Calculated properties

Compound; Symmetry; Case; Theory; Remark; Result
Al3CoRhRu; P4mm, No. 99; aluminum-site germanium (next to 4 Rh and 4 Ru), site fraction 1/12; r²SCAN; -; DOS near E_F (about ±0.4 eV) 0.317 states/eV per atom
Ti6CN2O3; P-1; neutral Ti vacancy (next to 1 C, 2 N and 3 O), 36-atom cell; PBEsol; doubtful: it relaxed to a cell whose proportions differ from the given one's by over 8%; DOS near E_F (about ±0.4 eV) 0.383 states/eV per atom
O6SnTiZn2; R3, No. 146; -; optPBE-vdW; -; theoretical E_gap 2.58 eV
ordered AgInS0.5Te1.5; C2, No. 5; sulfur-site arsenic, site fraction 1/4; HSE06; -; "theoretical largest energy gap near the Fermi level 0.753 eV; theoretical electronic gap between occupied and empty levels 0.000 eV"
Al3CuTi2(10-10) surface; P6_3/mmc, No. 194; 8.9-Å-thick slab; HSE06; doubtful: it includes the strain energy of another functional's geometry; surface energy σ 1.78 J/m2
GdFeO3-type LaO3Ti; -; -; r²SCAN+SOC; -; DOS near E_F (about ±0.4 eV) 0.477 states/eV per atom
O3PbZr; P2_1/c, No. 14; -; MS-B86bl; -; "theoretical largest energy gap near the Fermi level 3.093 eV; theoretical electronic gap between occupied and empty levels 3.093 eV"
Fe3Ni; R-3m, No. 166; -; LDA; -; net spin moment 2.03 μB per atom
Nb2PdS2Se4; C2/m, No. 12; two-dimensional (2D) nanosheet, 1 layer thick; rVV10; -; energy of cleavage 0.45 J/m2
MoW8; I4/mmm, No. 139; -; HSE06; doubtful: it includes the strain energy of another functional's geometry; E_form 0.00 eV per atom
ordered Mg0.4Cd0.6S(010) surface; Imm2, No. 44; 10.2-Å-thick slab; HISS+SOC; -; conduction band minimum below the vacuum level 3.47 eV
Ag2Pt3W; P4/mmm, No. 123; -; r²SCAN; -; "R(589 nm) 58.69 %; n at 589 nm 2.788; k (589 nm) 3.556; n at 193 nm 1.379; k (193 nm) 1.794"
ordered CdS0.2Te0.2Se0.6; Pm, No. 6; -; HSE06; -; theoretical E_gap 1.15 eV
CuIn2AsTe2; I-4m2; -; HSE06; -; "theoretical largest energy gap near the Fermi level 0.574 eV; theoretical electronic gap between occupied and empty levels 0.574 eV"
ClFr2H(11-20) surface; R-3m, No. 166; 14.2-Å-thick slab; PBEsol; -; surface energy σ 0.18 J/m2
HfIr2Y(110) surface; P4/mmm, No. 123; 6.8-Å-thick slab; vdW-DF2; -; surface energy σ 1.25 J/m2
Y2Pd6Sb3; P31m; In substituting for Sb, 1 in 9; HSE06; doubtful: it includes the strain energy of another functional's geometry; energy of substitution 0.55 eV
Ba3CoO8SrTi; Amm2, No. 38; -; PBEsol; -; E_form -2.62 eV per atom
AlMn5(100) surface; Cmmm, No. 65; 3.9-Å-thick slab; PBEsol+SOC; doubtful; "DOS near E_F (about ±0.2 eV) 1.624 states/eV per atom; maximum local spin moment 2.145 μ_B; maximum magnitude of the site-projected orbital moment 0.010 μ_B"
Ga2SnTi5; Fmmm, No. 69; tin-site germanium, site fraction 1/4; LDA; doubtful: it includes the strain energy of another functional's geometry; energy of substitution -0.78 eV
C3HfTa3; R3m, No. 160; tantalum-site niobium (site 3 of 3), site fraction 1/12; HSE06; -; DOS near E_F (about ±0.4 eV) 0.323 states/eV per atom
MoNbSiV; Ama2, No. 40; -; r²SCAN+SOC; -; average volume per atom 14.6 Å^3/atom
Be7Cu8Fe; Cmmm, No. 65; intermediate pair configuration; SOGGA; -; "DOS near E_F (about ±0.4 eV) 0.391 states/eV per atom; spin polarization near E_F -34.40 %; total magnetization of the cell 4.103 μ_B; maximum local spin moment 2.175 μ_B"
Ba4I4Po(110) surface; C2/m, No. 12; 9.2-Å-thick slab; PBEsol; -; DOS near E_F (about ±0.2 eV) 0.683 states/eV per atom